* a-InGaZnO4 model prepared by cooling at 270 K/ps, Ga atom (bonded to 4 O; 3.45 Å from the defect) at interstitial H (charge -1; as a hydroxyl; nearest metals Zn at 2.4 Å, Zn at 2.4 Å, In at 2.5 Å, Ga at 2.6 Å and In at 2.6 Å): HSE06 on r²SCAN geometries (remark: such values missed their lab check; a learned potential made the glass; metals trap two of the electrons, and in HSE06 such forms are almost never as stable as charge +1) NQCC C_Q for Ga-71 13.4 MHz